First-principles data

r2SCAN+rVV10 run on C2H5FeN2O3S in C2/c finished: mh* (∥ b) = 1.7 m_0, effective mass of holes at 6° to the a-axis = 20 m_0, hole effective mass at 6 degrees from the direction perpendicular to the ab plane = 34 m_0
r²SCAN run on TaNbCo2Sn2 in Pm, monoclinic finished: mh* (∥ b) = 1.4 m_0, mh* (∥ a) = 1.4 m_0, hole effective mass perpendicular to the ab plane = 1.4 m_0
r2SCAN+rVV10 run on C13H13NO in P-1, triclinic finished: hole effective mass mh* at 7° from [010] = 2.5 m_0, hole effective mass at 9 degrees from the direction perpendicular to the ab plane = 3.5 m_0, effective mass of holes at 7° to the a-axis = 26 m_0
r²SCAN run on Cs2NaAsO4 in P21/m, monoclinic finished: mh* (∥ b) = 3.4 m_0, hole mass 22° off [101] = 13 m_0, hole mass 4° off [10−1] = 34 m_0
r²SCAN run on Rb2RaCd2O4 in C2/m, monoclinic finished: mh* (∥ b) = 2.3 m_0, mh* (11° from c) = 4.2 m_0, hole effective mass at 11° from the normal to the bc plane = 7.2 m_0
r²SCAN run on AcPuPO2 in Cmcm, orthorhombic finished: mh* (∥ a) = 0.15 m_0, hole effective mass along the c axis = 0.67 m_0, mh* (∥ b) = 6.4 m_0
r2SCAN+U+rVV10 run on CsTi2Cl7 in P21/m, monoclinic finished: mh* (∥ b) = 46 m_0
r2SCAN+rVV10 run on KLiAgCl3 in P21/m finished: mh* (∥ b) = 2.0 m_0
r2SCAN+rVV10 run on K3NdHo2S6 in C2/m, monoclinic finished: mh* (∥ a) = 0.64 m_0, mh* (∥ b) = 0.65 m_0, hole effective mass perpendicular to the ab plane = 3.6 m_0
r2SCAN+rVV10 run on Rb4GaCl5 in I4 finished: ab-plane hole mass = 27 m_0, hole effective mass along the c axis = 0.72 m_0
r2SCAN+U+rVV10 run on KLiFeCl4 in P21, monoclinic finished: effective mass of holes at 5° to the a-axis = 12 m_0, hole effective mass at 5 degrees from the direction perpendicular to the ab plane = 37 m_0
r2SCAN+rVV10 run on C12H16Br2O2 in P-1 finished: hole mass 13° off [111] = 5.3 m_0, hole effective mass at 17 degrees from the direction perpendicular to the ab plane = 17 m_0, hole mass 14° off [1−10] = 18 m_0
r2SCAN+U run on KCeBr3 in C2/m, monoclinic finished: mh* (∥ b) = 4.0 m_0, effective mass of holes at 6° to the a-axis = 4.5 m_0, hole effective mass at 6 degrees from the direction perpendicular to the ab plane = 26 m_0
r2SCAN+rVV10 run on RbTlAg2Cl4 in I222, orthorhombic finished: mh* (∥ b) = 0.50 m_0, mh* (∥ a) = 0.53 m_0, hole effective mass along the c axis = 2.5 m_0
r2SCAN+rVV10 run on C16H11BrCl2O2 in P-1 finished: m*h (∥ [110]) = 7.0 m_0, hole mass 5° off [1−10] = 18 m_0
r²SCAN run on RbH2PO4·H2O in P21/c finished: hole mass 15° off [10−1] = 28 m_0
r²SCAN run on Na3VO3Se in R3c, rhombohedral finished: ab-plane hole mass = 32 m_0, hole effective mass along the c axis = 2.0 m_0
r2SCAN+rVV10 run on K2Ca2BiSb in P4mm finished: ab-plane hole mass = 2.9 m_0, hole effective mass along the c axis = 9.5 m_0
r2SCAN+rVV10 run on YAg3Sc2Te6 in C2/m, monoclinic finished: effective mass of holes at 5° to the a-axis = 0.19 m_0, mh* (∥ b) = 0.23 m_0, hole effective mass at 5 degrees from the direction perpendicular to the ab plane = 0.78 m_0
r2SCAN+rVV10 run on Cs2Cu2TiSe4 in P42/mcm, tetragonal finished: ab-plane hole mass = 1.3 m_0, hole effective mass along the c axis = 2.8 m_0
r²SCAN run on Sr15Pd5O24 in C2, monoclinic finished: mh* (∥ a) = 16 m_0
r²SCAN run on CuNbS2 in P63/mmc, hexagonal finished: ab-plane hole mass = 0.45 m_0, hole effective mass along the c axis = 12 m_0
r²SCAN run on WTe3O12 in P2, monoclinic finished: hole effective mass at 19 degrees from the direction perpendicular to the ab plane = 3.7 m_0, effective mass of holes at 19° to the a-axis = 7.0 m_0
r2SCAN+U run on K2Co(SO4)2·6H2O in P21/c finished: hole effective mass along the c axis = 25 m_0
r2SCAN+rVV10 run on Cs2CaMgP2 in P-4m2, tetragonal finished: ab-plane hole mass = 2.4 m_0, hole effective mass along the c axis = 5.0 m_0
r²SCAN run on Ca3GeO4Cl2 in Pnma finished: mh* (∥ b) = 1.5 m_0, hole effective mass along the c axis = 2.9 m_0, mh* (∥ a) = 4.3 m_0
r2SCAN+rVV10 run on BaGeS3 in C2/m, monoclinic finished: hole mass 19° off [10−1] = 0.60 m_0, hole mass 23° off [101] = 3.9 m_0, mh* (∥ b) = 4.5 m_0
r2SCAN+U run on LiCoPaO4 in Imma, orthorhombic finished: mh* (∥ a) = 2.0 m_0, mh* (∥ b) = 3.5 m_0, hole effective mass along the c axis = 6.2 m_0
r2SCAN+rVV10 run on YAlSe3 in Cm, monoclinic finished: mh* (∥ b) = 0.50 m_0, effective mass of holes at 14° to the a-axis = 3.0 m_0, hole effective mass at 14 degrees from the direction perpendicular to the ab plane = 6.9 m_0
r²SCAN run on YCuSe2 in P1 finished: mh* (22° from c) = 0.31 m_0, hole effective mass at 17° from the normal to the bc plane = 1.2 m_0, hole mass 23° off the (010) normal = 1.4 m_0
r²SCAN run on CsMgAcF6 in Imma, orthorhombic finished: hole effective mass along the c axis = 9.2 m_0, mh* (∥ a) = 11 m_0, mh* (∥ b) = 21 m_0
r²SCAN run on GdOS in Cmce finished: mh* (∥ b) = 0.46 m_0, hole effective mass along the c axis = 0.47 m_0, mh* (∥ a) = 17 m_0